First-principles data

Task: estimate the rVV10+SOC result for TiVS₂Se₂ (P3̄m1, No. 164).
Answer: density of states within about 0.2 eV of the Fermi energy 0.417 states/eV per atom, maximum site-projected spin moment 0.862 Bohr magnetons and highest atom-resolved orbital moment m_L in absolute value 0.010 Bohr magnetons

Task: estimate the r²SCAN result for ZrRh₆Al (P4/mmm, No. 123).
Answer: density of states within about 0.2 eV of the Fermi energy 0.735 states/eV per atom